Calculated properties

According to ωB97X-D3(BJ), gaseous InMe3(C2H4)⁺ (doublet, cation of: (ethylene)trimethylindium) has a Hirshfeld charge on In of 0.66 e, a min. Hirshfeld charge per Me ligand of -0.06 e, a most positive methyl ligand charge (Hirshfeld) of 0.20 e, a sum of Hirshfeld atomic charges over the ethylene ligand of 0.26 e, a Hirshfeld spin on In of 0.13 and a lowest Hirshfeld spin population among the CH3 ligands of 0.04.

At the ωB97X-D3(BJ) level, gaseous InH(NMe2)⁺ (singlet, cation of: (dimethylamido)hydridoindium) shows a Hirshfeld charge on In of 0.96 e, a charge from Hirshfeld population analysis on the lone H bound to the central In of -0.01 e and a NMe₂ fragment Hirshfeld charge of 0.05 e.

At the ωB97X-D3(BJ) level, gaseous InMe2(OMe)⁻ (doublet, anion of: methoxodimethylindium) shows a Hirshfeld charge on In of 0.18 e, a min. Hirshfeld charge per Me ligand of -0.34 e, a most positive methyl ligand charge (Hirshfeld) of -0.33 e, a charge on the MeO ligand from Hirshfeld population analysis of -0.51 e, a Hirshfeld spin on In of 0.72 and an unpaired spin population on each methyl ligand from Hirshfeld analysis of 0.11.

At the ωB97X-D3(BJ) level, gaseous InClI2 (name: chlorodiiodoindium) shows a Hirshfeld charge on In of 0.50 e, a Hirshfeld charge on Cl of -0.25 e and a Hirshfeld charge on each I atom of -0.12 e.

At the ωB97X-D3(BJ) level, gaseous In(SiCl3)Cl2⁺ (doublet, cation of: dichloro(trichlorosilyl)indium) shows a Hirshfeld charge on In of 0.68 e, a Hirshfeld charge on the trichlorosilyl ligand of 0.51 e, a Hirshfeld charge on each terminal Cl atom bonded to the central In of -0.10 e, a Hirshfeld spin on In of 0.22, a Hirshfeld spin population on the trichlorosilyl ligand of 0.58 and an integrated spin density per monoatomic Cl ligand of the central In (Hirshfeld partitioning) of 0.1.

At the ωB97X-D3(BJ) level, gaseous In(iPr-fmd)2⁻ (singlet, rearranged, anion of: bis(N,N'-diisopropylformamidinato)indium) shows a Hirshfeld charge on In of 0.14 e.

At the ωB97X-D3(BJ) level, gaseous InF2(NH2)⁻ (doublet, anion of: amidodifluoroindium) shows a Hirshfeld charge on In of 0.30 e, a Hirshfeld charge on each F atom of -0.47 e, a Hirshfeld charge of the amido ligand of -0.36 e, a Hirshfeld spin on In of 0.76, a Hirshfeld spin population on each F atom of 0.06 and a Hirshfeld Nα − Nβ for the amido ligand of 0.12.

According to ωB97X-D3(BJ), gaseous InBr3(thf) (name: tribromo(tetrahydrofuran)indium) has a Hirshfeld charge on In of 0.47 e, a least positive bromine partial atomic charge (Hirshfeld) of -0.25 e, a maximum Hirshfeld atomic charge q_max(Br) of -0.23 e and a Hirshfeld charge on the tetrahydrofuran ligand of 0.25 e.

At the ωB97X-D3(BJ) level, gaseous InMe2(OtBu)⁻ (doublet, anion of: (tert-butoxo)dimethylindium) shows a Hirshfeld charge on In of 0.20 e, a min. Hirshfeld charge per Me ligand of -0.34 e, a most positive methyl ligand charge (Hirshfeld) of -0.33 e, a Hirshfeld charge of the tert-butoxy group of -0.53 e, a Hirshfeld spin on In of 0.70 and an unpaired spin population on each methyl ligand from Hirshfeld analysis of 0.11.

According to ωB97X-D3(BJ), gaseous In(SH)2 (name: bis(sulfanyl)indium) has a Hirshfeld charge on In of 0.37 e, a net charge on each mercapto group from Hirshfeld population analysis of -0.19 e, a Hirshfeld spin on In of 0.65 and a Hirshfeld spin population on each sulfanyl ligand of 0.18.

According to ωB97X-D3(BJ), gaseous InCl(OH)2⁺ (doublet, cation of: chlorodihydroxoindium) has a Hirshfeld charge on In of 0.95 e, a Hirshfeld charge on Cl of -0.06 e, a minimum Hirshfeld charge of any OH ligand of -0.15 e, a highest Hirshfeld charge on an OH ligand of 0.26 e, a Hirshfeld spin on In of 0.02 and a Hirshfeld spin on Cl of 0.00.

At the ωB97X-D3(BJ) level, gaseous InMe3(OH2)⁺ (doublet, cation of: aquatrimethylindium) shows a Hirshfeld charge on In of 0.69 e, a min. Hirshfeld charge per Me ligand of -0.06 e, a most positive methyl ligand charge (Hirshfeld) of 0.19 e, a Hirshfeld charge on the aqua ligand of 0.23 e, a Hirshfeld spin on In of 0.12 and a lowest Hirshfeld spin population among the CH3 ligands of 0.04.

According to ωB97X-D3(BJ), gaseous InH3(SMe2)⁻ (doublet, in loosely held pieces, anion of: (dimethyl sulfide)trihydridoindium) has a Hirshfeld charge on In of 0.14 e and a Hirshfeld spin on In of 0.01.

According to ωB97X-D3(BJ), gaseous InH2(NHMe)⁺ (doublet, cation of: dihydrido(methylamido)indium) has a Hirshfeld charge on In of 0.77 e, a Hirshfeld charge on each terminal H atom bonded to the central In of -0.07 e, a Hirshfeld charge on the methylamido ligand of 0.37 e, a Hirshfeld spin on In of 0.03, an integrated spin density per monoatomic H ligand of the central In (Hirshfeld partitioning) of 0 and a Hirshfeld spin population on the methylamido ligand of 0.97.

At the ωB97X-D3(BJ) level, gaseous InHBr⁻ (singlet, anion of: bromohydridoindium) shows a Hirshfeld charge on In of -0.18 e, a Hirshfeld charge on H of -0.28 e and a Hirshfeld charge on Br of -0.54 e.

According to ωB97X-D3(BJ), gaseous InF (name: indium monofluoride) has a Hirshfeld charge on In of 0.42 e and a Hirshfeld charge on F of -0.42 e.

At the ωB97X-D3(BJ) level, gaseous In(EtCp)Me⁻ (singlet, rearranged, anion of: (ethylcyclopentadienyl)(methyl)indium) shows a Hirshfeld charge on In of 0.10 e.

According to ωB97X-D3(BJ), gaseous In(SH)⁺ (doublet, cation of: (sulfanyl)indium) has a Hirshfeld charge on In of 0.86 e, a Hirshfeld charge on the SH ligand of 0.14 e, a Hirshfeld spin on In of 0.50 and a Hirshfeld spin population on the sulfanyl ligand of 0.50.

According to ωB97X-D3(BJ), gaseous InH2Et⁺ (doublet, cation of: ethyldihydridoindium) has a Hirshfeld charge on In of 0.79 e, a Hirshfeld charge on each terminal H atom bonded to the central In of -0.05 e, a Hirshfeld partial charge on the ethyl (Et) ligand of 0.30 e, a Hirshfeld spin on In of 0.18, an integrated spin density per monoatomic H ligand of the central In (Hirshfeld partitioning) of 0.03 and a Hirshfeld spin population of the C2H5 ligand of 0.77.

At the ωB97X-D3(BJ) level, gaseous InCl2(NEt2)⁻ (doublet, anion of: dichloro(diethylamido)indium) shows a Hirshfeld charge on In of 0.27 e, a Hirshfeld charge on each Cl atom of -0.42 e, a stockholder (Hirshfeld) charge of the diethylamido ligand of -0.43 e, a Hirshfeld spin on In of 0.64, a Hirshfeld spin population on each Cl atom of 0.08 and a diethylamido ligand spin population (Hirshfeld) of 0.19.

At the ωB97X-D3(BJ) level, gaseous In(OiPr)3⁺ (doublet, cation of: triisopropoxoindium) shows a Hirshfeld charge on In of 0.79 e, a least positive Hirshfeld charge on one isopropoxo ligand of -0.08 e, a most positive Hirshfeld charge on one isopropoxo ligand of 0.37 e, a Hirshfeld spin on In of 0.01, a lowest Hirshfeld spin population on one isopropoxo ligand of 0.00 and a highest Hirshfeld spin population on one isopropoxo ligand of 0.98.

At the ωB97X-D3(BJ) level, gaseous InCl2Br⁻ (doublet, anion of: bromodichloroindium) shows a Hirshfeld charge on In of 0.23 e, a Hirshfeld charge on each Cl atom of -0.41 e, a Hirshfeld charge on Br of -0.40 e, a Hirshfeld spin on In of 0.67, a Hirshfeld spin population on each Cl atom of 0.10 and a Hirshfeld spin on Br of 0.13.

According to ωB97X-D3(BJ), gaseous InMe2(OH2)⁻ (singlet, in loosely held pieces, anion of: aquadimethylindium) has a Hirshfeld charge on In of 0.00 e.

At the ωB97X-D3(BJ) level, gaseous InH(NMe3)⁻ (doublet, in loosely held pieces, anion of: hydrido(trimethylamine)indium) (remark: the ion is at best metastable) shows a Hirshfeld charge on In of -0.62 e and a Hirshfeld spin on In of 0.90.

According to ωB97X-D3(BJ), gaseous In(AsH3)⁻ (triplet, anion of: (arsine)indium) has a Hirshfeld charge on In of -0.82 e, a Hirshfeld charge on the arsine ligand of -0.17 e, a Hirshfeld spin on In of 1.62 and a Hirshfeld spin population on the arsine ligand of 0.38.

According to ωB97X-D3(BJ), gaseous InCl2(NH2)⁺ (doublet, cation of: amidodichloroindium) has a Hirshfeld charge on In of 0.85 e, a Hirshfeld charge on each Cl atom of -0.10 e, a Hirshfeld charge of the amido ligand of 0.36 e, a Hirshfeld spin on In of 0.03, a Hirshfeld spin population on each Cl atom of 0.00 and a Hirshfeld Nα − Nβ for the amido ligand of 0.97.

At the ωB97X-D3(BJ) level, gaseous InH(NEt2)⁻ (singlet, anion of: (diethylamido)hydridoindium) shows a Hirshfeld charge on In of -0.19 e, a charge from Hirshfeld population analysis on the lone H bound to the central In of -0.27 e and a stockholder (Hirshfeld) charge of the diethylamido ligand of -0.54 e.

According to ωB97X-D3(BJ), gaseous InMe(OH)2⁻ (doublet, anion of: dihydroxo(methyl)indium) has a Hirshfeld charge on In of 0.19 e, a Hirshfeld fragment charge of the CH3 ligand of -0.31 e, a minimum Hirshfeld charge of any OH ligand of -0.45 e, a highest Hirshfeld charge on an OH ligand of -0.44 e, a Hirshfeld spin on In of 0.70 and a Hirshfeld spin on the Me ligand of 0.15.

At the ωB97X-D3(BJ) level, gaseous InHMeCl⁻ (doublet, anion of: chlorohydrido(methyl)indium) shows a Hirshfeld charge on In of 0.04 e, a charge from Hirshfeld population analysis on the lone H bound to the central In of -0.22 e, a Hirshfeld fragment charge of the CH3 ligand of -0.33 e, a Hirshfeld charge on Cl of -0.49 e, a Hirshfeld spin on In of 0.75 and an integrated spin density on the monoatomic H ligand of the central In (Hirshfeld partitioning) of 0.09.

At the ωB97X-D3(BJ) level, gaseous InF3(OMe2)⁻ (doublet, in loosely held pieces, anion of: (dimethyl ether)trifluoroindium) shows a Hirshfeld charge on In of 0.37 e, a Hirshfeld charge on each F atom of -0.42 e, a Hirshfeld spin on In of 0.78 and a Hirshfeld spin population on each F atom of 0.07.

At the ωB97X-D3(BJ) level, gaseous InMeF(dmp) (name: (3-dimethylaminopropyl)fluoro(methyl)indium) shows a Hirshfeld charge on In of 0.54 e, a Hirshfeld fragment charge of the CH3 ligand of -0.18 e, a Hirshfeld charge on F of -0.42 e and a Hirshfeld charge on the 3-dimethylaminopropyl ligand of 0.07 e.

According to ωB97X-D3(BJ), gaseous InOBr (name: bromooxoindium) has a Hirshfeld charge on In of 0.68 e, a Hirshfeld charge on O of -0.53 e and a Hirshfeld charge on Br of -0.15 e.